First-principles data

With PET-OMat-S (machine-learned potential), we obtain for CuPt-ordered GaInSb2 (-2.25% biaxial strain parallel to (0001)) (remark: without LO-TO splitting) a maximum zone-center phonon frequency (no LO-TO splitting) of 199 cm⁻¹.